Hf₃PbO₈ (Immm); PBEsol0 (remark: doubtful: the cell and its end members may not have kept one structure); energy of mixing ΔE_mix (reference states: PbO₂ and HfO₂, both in space group P42/mnm): 19.34 meV atom⁻¹